Simulation summary

## Ta5TiSi8 [Amm2]
PBEsol+DMFT results
calculated band gap: 0.00 eV